DFT results

## NbO on β-Ga2O3(100)
r²SCAN with HSE06 band edges results
remark: this method failed its lab check
electron injection barrier: 0.47 eV
hole injection barrier: 3.72 eV

## Ti2N/InGaP2 (001) stack
r²SCAN with HSE06 band edges results
remark: this method failed its lab check
electron injection barrier: 0.74 eV
hole injection barrier: 0.99 eV

## YbPd (111)/Ge2Sb2Te5 (0001)
r²SCAN+rVV10 with HSE06 band edges results
remark: this method failed a lab check: a barrier's change between two metals on one substrate
electron injection barrier: 0.13 eV
hole injection barrier: 0.20 eV

## Pt3Sn on 4H-SiC(0001)
r²SCAN with HSE06 band edges results
remark: this method failed its lab check
electron injection barrier: 1.83 eV
hole injection barrier: 1.31 eV

## Al (111) coating on corundum-type Al2O3 (01−12)
r²SCAN+rVV10 with HSE06 band edges results
electron injection barrier: 3.14 eV
experimental value: Al on Al2O3: Schottky barrier for electrons = 1.42 eV (film, lower-barrier electrode of Al-Al2O3-Al tunnel structure, oxide 20-40 A, under bias, no image-force correction, internal photoemission)

## PtGe (001)/SrBi2Ta2O9 (100)
r²SCAN+rVV10 with HSE06 band edges results
remark: this method failed a lab check: a barrier's change between two metals on one substrate
electron injection barrier: 0.21 eV
hole injection barrier: 3.53 eV

## Bi/c-BN (001) stack
r²SCAN with HSE06 band edges results
remark: this method failed its lab check
electron injection barrier: 3.03 eV
hole injection barrier: 2.75 eV

## Pt3Sn (111) coating on ThO2 (110)
r²SCAN+rVV10 with HSE06 band edges results
electron injection barrier: 3.92 eV

## TiP on SiGe(110)
r²SCAN with HSE06 band edges results
remark: this method failed its lab check
electron injection barrier: 0.68 eV
hole injection barrier: 0.36 eV

## α-FeSi2 on Si(111), with segregated C
r²SCAN with HSE06 band edges results
remark: this method failed its lab check
electron injection barrier: 0.63 eV
hole injection barrier: 0.49 eV

## P-3m1 Ti2O(01-11) on I-42d CuBS2(110)
r²SCAN+rVV10 with HSE06 band edges results
remark: this method failed a lab check: a barrier's change between two metals on one substrate
electron injection barrier: 1.08 eV
hole injection barrier: 1.66 eV

## TiPt8/InGaAs2 (001) stack
r²SCAN with HSE06 band edges results
remark: this method failed its lab check
electron injection barrier: -0.11 eV
hole injection barrier: 0.63 eV

## Ni3Ge/Si (111) stack
r²SCAN with HSE06 band edges results
electron injection barrier: 0.60 eV
hole injection barrier: 0.52 eV

## Pd/Cd2SeTe (110) stack
r²SCAN with HSE06 band edges results
remark: this method failed a lab check: a barrier's change between two contacts on one III–V crystal; this method failed a lab check: a barrier's change between two nitrides or other such compounds on Si or Ge
electron injection barrier: 0.06 eV
hole injection barrier: 1.04 eV

## Cu (001) coating on HfSiO4 (100)
r²SCAN+rVV10 with HSE06 band edges results
electron injection barrier: 2.57 eV

## interface between a-Ho2O3 and monolayer MoS2
r²SCAN with hybrid band edges results
remark: a learned potential made the glass; this method failed its lab check; 4f levels left out
conduction-edge offset (insulator relative to the semiconductor): 3.129 eV
valence-edge offset (hole barrier): 0.026 eV

## VPd3 on AlN(000-1)
r²SCAN with HSE06 band edges results
remark: this method failed its lab check
electron injection barrier: 2.70 eV
hole injection barrier: 2.91 eV

## TaC (100)/Cu2ZnSiS4 (110)
r²SCAN+rVV10 with HSE06 band edges results
remark: this method failed a lab check: a barrier's change between two metals on one substrate
electron injection barrier: 1.13 eV
hole injection barrier: 1.57 eV

## HfRu (110)/CsHgF3 (110)
r²SCAN+rVV10 with HSE06 band edges results
remark: this method failed a lab check: a barrier's change between two metals on one substrate
electron injection barrier: -0.07 eV
hole injection barrier: 2.40 eV

## Cmcm CaAg(010) on P63/mmc MoS2(0001)
r²SCAN+rVV10 with HSE06 band edges results
remark: this method failed a lab check: a barrier's change between two metals on one substrate
electron injection barrier: 0.44 eV
hole injection barrier: 1.00 eV

## interface between a-P0.7Sc0.3O2.2 and InGaP2
r²SCAN with hybrid band edges results
remark: a learned potential made the glass; this method failed its lab check
conduction-edge offset (insulator relative to the semiconductor): 3.715 eV
valence-edge offset (hole barrier): 3.619 eV

## Cu (111)/YTaO4 (010)
r²SCAN+rVV10 with HSE06 band edges results
remark: this method failed a lab check: a barrier's change between two metals on one substrate
electron injection barrier: 1.03 eV
hole injection barrier: 4.60 eV

## monolayer WSSe (S side down)/Au (110) interface
r²SCAN+rVV10 with HSE06 band edges results
remark: this method failed a lab check: a barrier's change between two contacts, against spectra
electron injection barrier: 0.493 eV
hole injection barrier: 1.437 eV

## hexagonal Co (0001)/ZnO (0001)A
r²SCAN+rVV10 with HSE06 band edges results
remark: this method failed a lab check: a barrier's change between two metals on one substrate
electron injection barrier: 0.59 eV
hole injection barrier: 1.93 eV